Calculated properties

formula & space group & case & functional & energy difference ΔE with respect to the unstrained lattice [meV per atom] & half-trace of the in-plane stress tensor (compression negative) [GPa] \\
\hline
Al$_3$GaP$_2$Sb$_2$ & P$\bar{4}$m2 & (001)-plane biaxial strain: +2% & SevenNet-l3i5 (machine-learned potential) & 5.083 & 1.619 \\
CuZn & R$\bar{3}$m & (0001)-plane biaxial strain: +1.5% & MACE-MPA-0 (machine-learned potential) & 3.297 & 2.597 \\